crystal  space group  case  functional  remark  result
La replacing Si in the Mo(110) / a-SiO₂ / Mo(110) stack with 1.8 O atoms per nm² in excess  -  interface #1, 7.2 Å from the electrode's outermost atomic layer, in amorphous SiO₂, CN = 4 (O), 8.9×10¹³/cm²  DFT (r2SCAN)  one site in one model; includes a wider rearrangement of the stack; not checked against measurements  formation energy at the electrode's Fermi level (against double hcp La and Si) -1.31 eV
tetragonal PbTiO3  P4mm  interstitial C  r2SCAN with HSE06 band edges  a lower state may be missing; the host's gap is unsure  (-/2-) CTL above the VBM 2.48 eV; (-/2-) CTL below the CBM 0.57 eV
Hf in place of Al at the 180° domain wall on (21-30) in wurtzite AlN  -  an IDB* with a kink every 2½ cells, whose step moves those kinks, charge +1, one defect per 123 Å² of wall  PBEsol on r2SCAN+rVV10 geometries  not checked against measurements  domain-wall propagation barrier in the absence of the defect, at equal wall area 1.397 eV
the reaction chain-C6* → 2 CCC* on Si-terminated Mo3Si(110)  -  chain-C6: a chain of bare carbon atoms  harmonic transition-state theory on RPBE//rev-vdW-DF2  a much lower path may exist  base-10 logarithm of the forward reaction rate constant in s⁻¹ at 200 °C -4.8; base-10 logarithm of the forward reaction rate constant in s⁻¹ at 300 °C -1.5; base-10 logarithm of the forward reaction rate constant in s⁻¹ at 400 °C 0.9; log10 of the site-normalized backward rate constant in s⁻¹ at unit coverages, 300 °C 4.3
the reaction CCHCHCHCCC* → CCHCHCHC* + C2* on Al/Ni-terminated NiAl(110)  -  -  r2SCAN+rVV10//rev-vdW-DF2  not checked against measurements  reaction energy relative to isolated adsorbed species, without coadsorbate interactions -0.27 eV
organosilicate glass (SiCOH) with one methyl group to three Si (modelled as Si30C10O55H30)  -  reaction Si-O + HCl → Si-Cl + H-O of one molecule with one Si-O bond, at the bond with the lowest transition state found  r2SCAN+rVV10  barely checked against measurements; the glass is a bond-switching model; probably about 0.2 eV too low, to judge by coupled cluster on molecules  activation barrier ΔE‡ referenced to the molecule's most stable precursor state at the bond 1.16 eV
4H-silicon carbide  -  silicon-site sodium, 4H phase, silicon k position, q = -3, 1×10²⁶ defects/m³, no scattering by free electrons or holes  PBEsol (partly with r2SCAN force constants) + T-matrix and Boltzmann transport  the same calculation in r2SCAN missed its lab check on dopants that give free carriers; the defect's scattering is probably a little low; from a small supercell, whose images affect the defect strongly  mean defect scattering rate of 2 THz phonons 0.30 ns⁻¹; mean defect scattering rate of 3 THz phonons 1.6 ns⁻¹; mean defect scattering rate of 4 THz phonons 7.4 ns⁻¹; mean defect scattering rate of 6 THz phonons 270 ns⁻¹; mean defect scattering rate of 8 THz phonons 110 ns⁻¹; mean defect scattering rate of 12 THz phonons 100 ns⁻¹
interstitial F at the asymmetric 52.2° grain boundary (3 -4 0)/(2 -11 10) (Σ75) in fcc Cu  -  site ranked 45 of 62 from the most stable by a learned potential, 1.04 solute atoms per nm²  PBEsol + Landauer transport  the same calculation in r2SCAN missed its lab check on pure metals' clean boundaries; the solute changed the boundary's structure  excess specific resistance relative to the clean boundary 0.115 fΩ m²; area-normalized resistance 0.310 fΩ m²; average probability of electron reflection 26.6 %; area-normalized Landauer conductance 0.8579 ×10¹⁵ S/m²
gallium(III) arsenide  -  arsenic-site silicon, chemical potentials referenced to the elemental phases  r2SCAN with HSE06 band edges  not checked against measurements  formation energy (E_F = E_g/2) 1.18 eV; stable charge state q at midgap E_F -1 e
non-crystalline Ga-Zn oxide of metal composition Ga:Zn = 1:1  -  O atom (neighbours Ga at 1.84 Å (which has 3 O), Ga at 1.86 Å (4 O), Zn at 2.14 Å (4 O); 1.97 Å from the defect) at an O vacancy (charge +1; the missing O was bonded to 2 Ga and 1 Zn; nearest metals Ga at 1.5 Å, Ga at 2.0 Å, Zn at 2.1 Å, Ga at 3.3 Å and Ga at 3.4 Å)  LAK on r2SCAN geometries  not checked against measurements; a learned potential made the glass; this form is never the stable one in HSE06  ¹⁷O isotropic hfcc -32.3 MHz; ¹⁷O hyperfine principal value (smallest in magnitude) -21.1 MHz; intermediate-magnitude ¹⁷O A-tensor principal component -21.6 MHz; principal ¹⁷O HFCC (largest in magnitude) -54.1 MHz
coherent epitaxial Zr film on Mg(0001)  -  -  RPBE  the same calculation in r2SCAN+rVV10 missed its lab check on wetting  formation energy per atom of monolayer 1 relative to the unstrained bulk metal (negative = wetting) 0.71 eV; energy cost per atom of growing monolayer 2 from strain-free bulk metal -0.14 eV; energy cost per atom of growing monolayer 3 from strain-free bulk metal 0.03 eV; energy per unit area to cover the bare substrate with one monolayer taken from the bulk metal 1.25 J/m²; binding energy per atom of the first monolayer relative to free atoms (positive = bound) 4.95 eV; energy per atom to bury the first monolayer beneath the top substrate layer -0.41 eV
Si–N bond scission by aqueous HF/H₃PO₄ in the SiN_x model cluster Si(NH₂)₃-NH₂  -  microsolvated by 3 additional H2O, c(preassociated etchant) = 1 mol/L, associative path  ωB97M-V/SMD//B3LYP-D4  this method missed its lab check; the change with temperature is unreliable; ωB97M-V's Si-N barriers are far below those from measured etch rates  ΔG‡(80 °C, largest rise from reactants or any earlier minimum, incl. off-path) 107.4 kJ mol⁻¹; log10 of the pseudo-first-order Eyring rate constant per bond in s⁻¹ at 80 °C and 1 mol/L preassociated etchant -3.0; ΔG‡(160 °C, largest rise from reactants or any earlier minimum, incl. off-path) 106.4 kJ mol⁻¹; log10 of the pseudo-first-order Eyring rate constant per bond in s⁻¹ at 160 °C and 1 mol/L preassociated etchant 0.1
zinc blende Si₀.₅Ge₀.₅  -  silicon self-interstitial, an ordered alloy, charge -1, spin 1/2, about C1 symmetry, nucleus: Si with 4 Ge at 2.38 to 2.40 Å, 5.17 Å from the atom with the most spin, the lower in isotropic coupling's size of 2 such  r2SCAN on HSE06 geometries  the state is in doubt; probably depends on the cell's size  integrated spin magnetization in the atom's Voronoi volume 0.012 electrons
one iron atom on an unsupported 1T-phase PtS₂ monolayer with one sulfur vacancy on the upper side  -  where the adatom comes to rest from above, 2D periodic sheet model with 47 atoms  HSE06+rVV10 on r2SCAN+rVV10 geometries  -  E_HOMO vs. vacuum level on the side with the atom -6.62 eV; LUMO level, with the atom-side vacuum level as zero -4.70 eV
WNiP  P-62m  r2SCAN structure  r2SCAN + spin-orbit coupling + Boltzmann transport with a constant mean free path  the same calculation in r2SCAN missed its lab check  ordinary R_H (B ∥ a, B → 0, 295 K) -4.66 ×10⁻¹⁰ m³/C; low-field ordinary R_H (295 K, H ∥ c) -5.21 ×10⁻¹⁰ m³/C; directionally averaged low-field Hall coefficient R_0 at T = 295 K -4.84 ×10⁻¹⁰ m³/C
model native oxide of W: a-WO₃, 4.1 OH nm⁻²  -  reaction O-H* + Ru(EtCp)2 → O-Ru(EtCp)* + EtCpH (Ru(EtCp)2 = bis(ethylcyclopentadienyl)ruthenium), A = 1.46 nm², P = 10 Pa  transition-state theory on HSE06-D3(BJ)//r2SCAN+rVV10  not checked against measurements; one patch of a glass that a learned potential made  E_a,des of the gaseous product at 250 °C (Arrhenius) 1.08 eV; log10 of the first-order rate constant for desorption of the gaseous product in s⁻¹ at 250 °C 9.2
gas-phase reaction In(OMe)3 + H2O → In(OH)(OMe)2 + MeOH  -  -  transition-state theory on r2SCAN-D4//PBE0-D3(BJ)  not checked against measurements; the saddle lies below the separated products; the reactants first form a complex; the barrier from the reactants' complex may be much higher; at the collision or kT/h limit  decadic logarithm of the rate per molecule (s⁻¹) at T = 400 °C with 100 Pa of the co-reactant 6.9
CuAu-I ordered In₀.₅Ga₀.₅As  P4̄m2, #115  missing indium atom, chemically ordered alloy, most stable configuration at every charge state  hybrid DFT (HSE06)  not checked against measurements  (0/-1) charge transition level above the VBM at -1.5% hydrostatic volume change 0.041 eV; (0/-1) charge transition level above the VBM at +1.5% hydrostatic volume change 0.151 eV; (0/-1) charge transition level above the VBM at -1% strain under uniaxial stress along [100] of the tetragonal cell, most favorable defect orientation 0.004 eV; (0/-1) charge transition level above the VBM at +1% strain under uniaxial stress along [100] of the tetragonal cell, most favorable defect orientation 0.118 eV
a-SiO₂ functionalized with OH at 4.1 groups/nm²  -  surface Si atom (bonded to 3 O, and to C of the adsorbate; 1.2 Å below the adsorbate-free surface's top heavy atom) beside reacted C2H2 (inserted into a surface Si-O bond), coverage 0.69 × 10¹⁴ cm⁻²  r2SCAN+rVV10  one small patch, and a learned potential made the glass; the surface is metastable, as it has a lower form; other products may be lower  smallest bonded Si–O distance 1.61 angstrom; longest Si-O bond distance 1.66 angstrom; Si–C(ads) bond length 1.84 angstrom
Si–H cleavage reaction of SiF₃-H with OH⁻ in water  -  plus 3 explicit H2O, etchant conc. 1 M, proceeding associatively on a path other than the lowest found  ωB97M-V/C-PCM//B3LYP-D4  this method missed its lab check; rough, as a constrained structure stands in for a saddle  overall free-energy barrier ΔG‡ (25 °C, largest climb from the reactants or any earlier minimum) 109.5 kJ mol⁻¹
CH₃NC(CH₃)NCH₂/Rh(111)  -  -  rev-vdW-DF2  -  ΔZPE_ads 0.05 eV; Bader charge on the adsorbate (net) -0.32 e; ΔWF on adsorption, 1.01 nm² per adsorbate -1.44 eV; highest harmonic vibrational frequency of the adsorbate 3066 cm-1
monoclinic AlCu  C2/m, #12  (100) surface plane, outer planes as cut: Al/Cu/Cu/Al at depths of 0.0/0.9/1.0/1.9 Å, axes: 12.1 × 4.1 × 6.9 Å  optB88-vdW//rev-vdW-DF2  not checked against measurements  surface energy γ 1.58 J/m²
bare, unpassivated (110) RuAl  -  F atom (in F4W; bonded to W, and to Ru of the surface) of reacted WF6 (split into F4W (on Al and Ru) and 2 × F (on Al and Ru)), coverage 1.00 × 10¹⁴ cm⁻²  RPBE ΔSCF on r2SCAN+rVV10 geometries  its lab check passed, but had no case like this; other products may be lower  binding energy E_b of the fluorine 1s level with respect to the Fermi energy after calibration to one experimental line 684.73 eV
non-crystalline In-Zn oxide of metal composition In:Zn = 1:5  -  Zn atom (bonded to 4 O; 3.39 Å from the defect) at interstitial H (charge -1; as a hydroxyl; nearest metals In at 2.3 Å, Zn at 2.4 Å, Zn at 2.5 Å, Zn at 2.5 Å and Zn at 2.6 Å)  DFT (r2SCAN)  such values missed their lab check; a learned potential made the glass; metals trap two of the electrons, and in HSE06 such forms are almost never as stable as charge +1; the sign means little, as η is near 1  electric quadrupole interaction constant C_Q(⁶⁷Zn) 24.1 MHz; asymmetry parameter of the nuclear quadrupole interaction 0.96